Bi5SbSe9, atomically thin sheet
functional: GGA-PBEsol
remark: doubtful: the cell and its end members may not have kept one structure
mixing energy relative to isostructural Sb2Se3 and Bi2Se3 sheets: -0.476 meV/atom